Calculated properties

OsGaO4 (P21/c), +0.5% biaxial strain in the (100) plane; PET-MAD-S 1.6 (machine-learned potential); ΔE vs. the undeformed cell 0.752 meV atom⁻¹; average in-plane stress (tensile positive) 2.206 GPa
strontium orthogermanate (Fddd), -0.8% uniaxial strain along [100]; PET-OMAD-S+D3(BJ) (machine-learned potential); ΔE vs. the undeformed cell 0.376 meV atom⁻¹; uniaxial stress σ (positive in tension) -0.977 GPa